[DFT-PBEsol] tetragonal La2O6RuTi (space group P4/mmm): density of states within about 0.2 eV of the Fermi energy = 0.275 states/eV per atom
[DFT-r2SCAN] orthorhombic CGeSn2 (space group Pmn21), at 3 GPa: density of states within about 0.2 eV of the Fermi energy = 0.068 states/eV per atom
[DFT-r2SCAN] NiSi2 (space group Fm-3m): density of states within about 0.2 eV of the Fermi energy = 0.271 states/eV per atom, Fermi-surface average of vF = 6.751 10⁵ m/s
[DFT-r2SCAN] tetragonal In2PSb (space group P4/mmm): density of states within about 0.2 eV of the Fermi energy = 0.553 states/eV per atom, Fermi-surface average of vF = 7.378 10⁵ m/s
[DFT-PBEsol] PdNiGeSi (space group Pm), +4.5% biaxial strain in the (001) plane, other dimensions held: density of states within about 0.2 eV of the Fermi energy = 0.276 states/eV per atom, E(ε) − E(0) = 55.13 meV atom⁻¹, avg. in-plane stress (+ = tension) = 12.85 GPa
[revPBE] monoclinic GeSi3TaTi (space group C2), on the lattice of HfTiGeSi3: density of states within about 0.2 eV of the Fermi energy = 0.304 states/eV per atom
[DFT-PBEsol] theta-CuGa2, on the lattice of Al2Cu: density of states within about 0.2 eV of the Fermi energy = 0.326 states/eV per atom, GH = 32.68 GPa, Young's modulus (Voigt–Reuss–Hill average) = 87.36 GPa, elastic constant C11 = 158.3 GPa, elastic constant C12 = 23.22 GPa, elastic constant C13 = 80.64 GPa
[DFT-PBEsol] A15 Nb3Si (space group Pm-3n): density of states within about 0.2 eV of the Fermi energy = 1.288 states/eV per atom
[DFT-PBEsol] tetragonal Co2RuSi6 (space group I4/mmm): density of states within about 0.2 eV of the Fermi energy = 0.399 states/eV per atom
[LAK] orthorhombic CuLiPd (space group Imma): density of states within about 0.2 eV of the Fermi energy = 0.279 states/eV per atom
[rev-vdW-DF2] MoReS4 (space group P-6m2): density of states within about 0.2 eV of the Fermi energy = 0.585 states/eV per atom, DOS spin polarization near EF = 9.37 %, highest spin moment of any atom = 0.250 μ_B
[LAK] tetragonal N2NbTi (space group I41/amd): density of states within about 0.2 eV of the Fermi energy = 0.450 states/eV per atom